DFT results

* Ba1 Co1 O8 S2 (space group P4/ncc, tetragonal): PBEsol+U (remark: with a line 89% as strong at 1090 cm⁻¹) frequency of the strongest infrared line 986 cm⁻¹
* K2OsO2F4 (space group I4/mmm): r2SCAN+rVV10 (remark: with a line 89% as strong at 539 cm⁻¹) frequency of the strongest infrared line 888 cm⁻¹